Computed values

HSE06 hybrid DFT run on rutile GeO₂, Rh-for-Ge substitution, μ_tot(q = +1) = 2 μB, μ_tot(q = 0) = 1 μB finished: mass-weighted displacement ΔQ between the charge states (+1/0) = 0.87 amu^½ Å, largest displacement of an atom between the charge states (+1/0) = 0.04 Å
r2SCAN ΔSCF run on amorphous In-Ga-Zn oxide (In:Ga:Zn = 2:1:2), In atom (with a share of the trapped electrons; neighbours O at 2.20, 2.21, 2.28, 2.36 and 2.38 Å; nearest metal In at 2.85 Å; 2.12 Å from the defect) at an O vacancy holding one H (charge -1; as H on metal; the missing O was bonded to 2 In and 2 Zn; nearest metals In at 2.0 Å, Zn at 2.0 Å, In at 2.1 Å, Zn at 2.3 Å and Ga at 3.4 Å) (remark: not checked against measurements; a learned potential made the glass; it may ionize in a larger cell; metals trap two of the electrons, and in HSE06 such forms are almost never as stable as charge +1; without the cell's charged background, about 0.2 eV higher per unit of positive charge) finished: core-level In 3d binding-energy shift (relative to its element's mean in the defect-free film) = -0.36 eV
r2SCAN on r2SCAN+rVV10 geometries run on free-standing SnO₂ in the rutile structure (P42/mnm, (110) slab, thickness = 6 cation layers), p(2×1), clean surfaces, 2 substitutional In at Sn sites with 1 O vacancy per 43 Å² cell, dopants in the middle of the film (remark: not checked against measurements) finished: solution energy (taking up bixbyite In2O3 and giving off rutile SnO2) = 1.172 eV per In, magnitude of the change on doping in the vacuum-level step = 0.01 eV
DD-PBE0 on HSE06 geometries run on wurtzite AlN [P6₃mc], Zr-for-Al substitution, charge -1, spin 1, about C3v symmetry, nucleus: Al with 4 N at 1.86 to 1.93 Å, 2.84 Å from the atom with the most spin, mean of 3 alike (remark: the isotropic part lacks core polarization) finished: isotropic ²⁷Al hyperfine coupling a = 1.81 MHz, axial ²⁷Al hyperfine coupling b (A∥ = a + 2b) = 0.76 MHz
r2SCAN with a full core hole run on amorphous InZnO_x (In/Zn = 1/5), O atom (neighbours Zn at 1.96 Å (which has 4 O), Zn at 1.97 Å (4 O), Zn at 2.09 Å (5 O), In at 2.10 Å (5 O)), no defects, quench #4, broadening = 1 eV, energy calibrated to expt. ZnO peak (remark: such values missed their lab check; a learned potential made the glass) finished: onset of the O K-edge absorption (where the cross-section reaches 0.25 Mb) = 531.72 eV, centroid of the O K-edge absorption (over 528 to 548 eV) = 538.88 eV, peak energy of the O K-edge absorption (1st of 4 peaks) = 534.4 eV, peak energy of the O K-edge absorption (2nd of 4 peaks) = 538.0 eV, peak energy of the O K-edge absorption (3rd of 4 peaks) = 542.0 eV, peak energy of the O K-edge absorption (4th of 4 peaks) = 546.1 eV
rev-vdW-DF2 run on CH₃CHO adsorbed on the Pt (111) facet (remark: this method missed its lab check) finished: adsorption energy (negative if bound) = -0.59 eV, formation energy (against CH4(g), H2O(g) and H2(g)) = 1.96 eV
RPBE run on Ni substituting for Al at the Σ5 (310)[001] symmetric tilt grain boundary in IrAl with the CsCl structure, area per solute atom of 0.85 nm² (remark: not checked against measurements) finished: Rice-Wang change in the work of separation per solute atom (negative if embrittling) (solute at its most stable site on either fracture surface) = 0.87 eV
r2SCAN meta-GGA run on N on O's site near the interface of amorphous HfO2 on amorphous In2O3, 0.6 Å into the amorphous In2O3 from interface 1 (remark: one site in one model; a metastable level in HSE06; the glass itself may hold the carrier; includes a wider rearrangement of the stack; the same calculation in HSE06 missed its lab check) finished: transition level above valence band of amorphous In2O3 (+1/0) = 1.06 eV